Computed values

C at the Σ5 (210)[001] symmetric tilt grain boundary in bcc W, interstitial, 1.11 solute atoms per nm² by LAK + Landauer transport (remark: the same calculation in r2SCAN missed its lab check on pure metals' clean boundaries; may not be converged) => specific resistance added to the clean boundary's 0.18 fΩ m², specific resistance 1.77 fΩ m², mean electron reflection probability 57.0 %, Landauer conductance per area 0.3214 ×10¹⁵ S/m²
Co at the Σ3 (112)[1-10] symmetric tilt grain boundary in fcc Rh, substituting for Rh, 5.65 solute atoms per nm² by r2SCAN + Landauer transport (remark: this method missed its lab check on pure metals' clean boundaries; the functionals differ widely on the added resistance; what a magnetic solute adds depends strongly on the functional; may not be converged) => specific resistance added to the clean boundary's 0.113 fΩ m², specific resistance 0.481 fΩ m², mean electron reflection probability 52.7 %, Landauer conductance per area 1.096 ×10¹⁵ S/m²
Si at the Σ9 (114)[11̄0] symmetric tilt grain boundary in fcc Cu, substituting for Cu, 0.92 solute atoms per nm² by r2SCAN + Landauer transport (remark: this method missed its lab check on pure metals' clean boundaries; a lower structure may exist; may not be converged) => specific resistance added to the clean boundary's 0.041 fΩ m², specific resistance 0.159 fΩ m², mean electron reflection probability 15.2 %, Landauer conductance per area 0.9594 ×10¹⁵ S/m²
Cu impurity in a Σ5(001) twist boundary of FCC Ir, substituting for Ir, 1.35 solute atoms per nm² by PBEsol + Landauer transport (remark: the same calculation in r2SCAN missed its lab check on pure metals' clean boundaries; may not be converged) => specific resistance added to the clean boundary's 0.059 fΩ m², specific resistance 0.660 fΩ m², mean electron reflection probability 57.4 %, Landauer conductance per area 0.8699 ×10¹⁵ S/m²
Mg at the (11-21)[1-100] symmetric tilt grain boundary in hcp Ru, substituting for Ru, 1.19 solute atoms per nm² by PBEsol + Landauer transport (remark: the same calculation in r2SCAN missed its lab check on pure metals' clean boundaries; may not be converged) => specific resistance added to the clean boundary's 0.109 fΩ m², specific resistance 0.507 fΩ m², mean electron reflection probability 44.1 %, Landauer conductance per area 0.8713 ×10¹⁵ S/m²
Mn_Al at the Σ11 (113)[11̄0] STGB in L1₂ Al₃Sc, 1.81 solute atoms per nm² by PBEsol + Landauer transport (remark: the same calculation in r2SCAN missed its lab check on pure metals' clean boundaries; the functionals differ widely on the added resistance; what a magnetic solute adds depends strongly on the functional; may not be converged) => specific resistance added to the clean boundary's 0.050 fΩ m², specific resistance 1.77 fΩ m², mean electron reflection probability 50.4 %, Landauer conductance per area 0.2853 ×10¹⁵ S/m²
Mn substituting for Si at the (113) twin boundary in C54 TiSi2, 2.79 solute atoms per nm², with a the shortest axis and c the longest by PBEsol + Landauer transport (remark: the same calculation in r2SCAN missed its lab check on pure metals' clean boundaries; the solute changed the boundary's structure; may not be converged) => specific resistance added to the clean boundary's 0.28 fΩ m², specific resistance 1.94 fΩ m², mean electron reflection probability 53.8 %, Landauer conductance per area 0.2771 ×10¹⁵ S/m²
W-on-Ru substitutional defect at a CsCl-type RuAl Σ5 (210)[001] symmetric tilt CSL boundary, 2.51 solute atoms per nm² by r2SCAN + Landauer transport (remark: this method missed its lab check on pure metals' clean boundaries; the solute changed the boundary's structure; may not be converged) => specific resistance added to the clean boundary's 1.26 fΩ m², specific resistance 3.06 fΩ m², mean electron reflection probability 80.4 %, Landauer conductance per area 0.2624 ×10¹⁵ S/m²
Ti impurity in a Σ5(001) twist boundary of FCC Al, substituting for Al, 1.25 solute atoms per nm² by r2SCAN + Landauer transport (remark: this method missed its lab check on pure metals' clean boundaries; the solute changed the boundary's structure; may not be converged) => specific resistance added to the clean boundary's 0.13 fΩ m², specific resistance 0.411 fΩ m², mean electron reflection probability 37.6 %, Landauer conductance per area 0.9141 ×10¹⁵ S/m²
tungsten on the Al sublattice at the Σ3 (111)[11̄0] symmetric tilt grain boundary in NiAl with the CsCl structure, 3.52 solute atoms per nm² by LAK + Landauer transport (remark: the same calculation in r2SCAN missed its lab check on pure metals' clean boundaries; may not be converged) => specific resistance added to the clean boundary's 0.587 fΩ m², specific resistance 1.30 fΩ m², mean electron reflection probability 58.5 %, Landauer conductance per area 0.4480 ×10¹⁵ S/m²